DFT results

* amorphous InGaZnO4 (cooled at 3 K/ps), O vacancy (charge +1; the missing O was bonded to 3 Ga; nearest metals Ga at 1.8 Å, Ga at 2.0 Å, Ga at 2.4 Å, Ga at 2.8 Å and Zn at 3.4 Å): HSE06 (remark: not checked against measurements; a learned potential made the glass) E(q) − [E(q+1) + E(q−1)]/2 (positive means charge state q is never stable) 1.88 eV
* amorphous Ga-Zn oxide (Ga:Zn = 1:1), O vacancy (charge +1; the missing O was bonded to 2 Ga and 1 Zn; nearest metals Ga at 1.7 Å, Ga at 2.9 Å, Zn at 3.0 Å, Ga at 3.0 Å and Ga at 3.7 Å): HSE06 (remark: not checked against measurements; a learned potential made the glass) E(q) − [E(q+1) + E(q−1)]/2 (positive means charge state q is never stable) 0.81 eV
* amorphous multicomponent oxide with In, Ga and Zn cations in a mole ratio of 1:3:6, O vacancy (charge +1; the missing O was bonded to 1 In, 1 Ga and 1 Zn; nearest metals Ga at 2.1 Å, In at 2.1 Å, Zn at 2.5 Å, Zn at 3.2 Å and Ga at 3.4 Å): HSE06 (remark: not checked against measurements; a learned potential made the glass) E(q) − [E(q+1) + E(q−1)]/2 (positive means charge state q is never stable) 0.78 eV